Simulation summary

r2SCAN+SOC gives Sn substituting for Ge in Ni5GeSi (space group P4/mmm) (1 in 4) (remark: doubtful: it includes the strain energy of another functional's geometry) a substitution energy of 0.5 eV.